the aqueous equilibrium [SiO(OH)3]⁻ + C3H4O4 ⇌ [Si(C3H2O4)(OH)3]⁻ + H2O, ligand, in any protonation state: malonate
functional: ωB97M-V/C-PCM//B3LYP-D4 with no outer waters
remark: not checked against measurements, and ωB97M-V/SMD's mean absolute error on binding constants is 8.1 log units
decimal logarithm of the equilibrium constant K at 25 °C: 8.9